A W substitutional on vanadium (W_V) in Hf₂VN₃ (space group P3̄m1) (1 of 4 replaced) was studied in r²SCAN+SOC (remark: doubtful: it includes the strain energy of another functional's geometry), where its substitution energy equals 2.39 eV.